PET-OMat-S (machine-learned potential) gives SnAg2SeTe2 in #36 a bulk modulus K of 38 GPa. PET-MAD-S 1.6 (machine-learned potential) predicts that In2LuS4 in #74 has a bulk modulus K of 60 GPa. DFT (LDA) predicts that ScInS2 in R-3m has a bulk modulus K of 61 GPa. DFT-PBEsol predicts that ZnSrBaP2 in #36 has a bulk modulus K of 49 GPa. DFT-PBEsol predicts that NaTlIn2Cl4 in P2/m has a bulk modulus K of 23 GPa. PET-MAD-S 1.6 (machine-learned potential) gives Zn2RuNb in #123 a bulk modulus K of 159 GPa. DFT-HSE06 predicts that Ga2Ni2ScCa in #164 has a bulk modulus K of 74 GPa. DFT-r2SCAN gives L12 Pd3Sn in Pm-3m a bulk modulus K of 168 GPa. EAM (force field) predicts that WPt2Cu in P4/mmm has a bulk modulus K of 188 GPa. PET-OMAD-S (machine-learned potential) predicts that YScN2 in Cmmm has a bulk modulus K of 172 GPa. DFT-PBEsol predicts that RuCoCaGe2 in #119 has a bulk modulus K of 112 GPa. HSE12 predicts that AlAuTa in #194 has a bulk modulus K of 186 GPa. MACE-MPA-0 (machine-learned potential) gives CsSbTeO6 in #149 a bulk modulus K of 44 GPa. DFT-PBEsol predicts that Hg3Mg2Zn2Se7 in P1 has a bulk modulus K of 53 GPa. PET-MAD-S 1.6 (machine-learned potential) gives Ga4PAs2Sb in #25 a bulk modulus K of 62 GPa. DFT-PBEsol gives RhSc3Y3Si2 in #189 a bulk modulus K of 84 GPa. optB88-vdW predicts that CuPdLa2 in #123 has a bulk modulus K of 63 GPa. DFT-PBEsol predicts that Zn3MnSe4 in #215 has a bulk modulus K of 33 GPa. DFT-PBEsol gives BaSnS2 in Pm a bulk modulus K of 42 GPa. DFT-PBEsol gives TlSrO6I in #149 a bulk modulus K of 81 GPa. PET-OMat-S (machine-learned potential) predicts that Ga4ReMn3Si4 in #107 has a bulk modulus K of 169 GPa. DFT-PBEsol gives RhMnSrAs2 in #22 a bulk modulus K of 75 GPa. PET-MAD-S 1.6 (machine-learned potential) gives ScSeF in Cmcm a bulk modulus K of 67 GPa. PET-MAD-S 1.6+D3(BJ) (machine-learned potential) predicts that MgCdZn2Se4 in I-42m has a bulk modulus K of 56 GPa. MACE-MPA-0 (machine-learned potential) gives LuCuO2 in R-3m a bulk modulus K of 130 GPa. DFT-PBEsol predicts that PdZr2Si2 in #71 has a bulk modulus K of 165 GPa. SevenNet-l3i5 (machine-learned potential) gives CaRb2I3Cl in #71 a bulk modulus K of 13 GPa. PET-MAD-S 1.6 (machine-learned potential) gives Cd3HgS3Te in Cm a bulk modulus K of 51 GPa. HISS predicts that Ag2PbGeCl6 in R3 has a bulk modulus K of 13 GPa. DFT-PBEsol gives chalcopyrite CuBSe2 in #122 a bulk modulus K of 101 GPa. MACE-MPA-0 (machine-learned potential) predicts that Rh8PdPt in P4/m has a bulk modulus K of 261 GPa. DFT-PBEsol gives Ga2CuLa in #166 a bulk modulus K of 81 GPa.